{"formula": "zinc-blende SiGe", "sg": "F-43m", "case": "C on Si's site next to a vacancy of Si, an ordered alloy, charge +1, spin 1/2, about Cs symmetry, nucleus: Si with 4 Ge at 2.39 to 2.47 Å, 2.47 Å from the atom with the most spin, mean of 2 alike", "xc": "DD-PBE0 on HSE06 geometries", "remark": "sensitive to the k-mesh", "net spin on the atom (in its Voronoi cell) [electrons]": 0.035}
{"formula": "reaction Ti(CH3CH(CH3)O)3* → Ti(CH3CH(CH3)O)2* + CH3CH(CH3)O* on Si-terminated C49-TiSi2(021) (axes a < c < b)", "xc": "optB88-vdW//rev-vdW-DF2", "remark": "this method puts whole depositions too far uphill; the surface itself rearranges", "reaction energy (each species adsorbed separately) [eV]": -0.60}
{"formula": "wurtzite gallium nitride", "sg": "P6₃mc, No. 186", "case": "copper on the gallium site (Cu_Ga), in its lowest form at each charge", "xc": "r2SCAN meta-GGA", "remark": "not checked against measurements", "transition level above valence band (0/-1) [eV]": 0.97, "pressure coefficient of the transition level's height above the valence band (0/-1) [meV/GPa]": 6, "pressure coefficient of the transition level's depth below the conduction band (0/-1) [meV/GPa]": 29}
{"formula": "one excess Na atom in hydrogenated a-SiN at 20 at.% H", "case": "charge +1, Fermi level at mid-gap, mean over cells' lowest sites", "xc": "r2SCAN+rVV10 on r2SCAN geometries", "remark": "not checked against measurements; the glass is a bond-switching model; the guest binds to a flaw of the glass in some cells", "solution energy (against bulk Na) [eV]": -1.20, "solution energy (against a free Na atom) [eV]": -2.33}